According to PET-OMat-S (machine-learned potential), W2VTi (P2/m) has a lowest optical phonon at the zone centre (negative if imaginary) of 121.3 cm⁻¹. According to PBEsol, LuAgS2 (I41/amd) (+0.8% biaxial strain in the (100) plane) has a lowest optical phonon at the zone centre (negative if imaginary) of -40.93 cm⁻¹.